r2SCAN+rVV10 gives rhombohedral RbTaCl₆ (R-3m) an energy separation ΔE to the next valence band of 0.44 eV.

DFT (r2SCAN) gives rhombohedral diindium trioxide (In₂O₃) (R3m) an energy separation ΔE to the next valence band of 0.20 eV.